DFT results

Within PBEsol on HSE06 geometries, S replacing O paired with Ti replacing Hf in monoclinic HfO₂ (space group P2₁/c) (charge -1, spin 1/2, on the O site with 3 Hf at a mean 2.08 Å, about C1 symmetry, nucleus: Hf with 6 O at 2.04 to 2.29 Å and 1 S at 2.49 Å, 3.95 Å from the atom with the most spin) (remark: hardly checked against measurements for such a metal; the isotropic part lacks core polarization) is found to have an isotropic ¹⁷⁷Hf hyperfine coupling a of 8.53 MHz and an axial ¹⁷⁷Hf hyperfine coupling b (A∥ = a + 2b) of 0.67 MHz.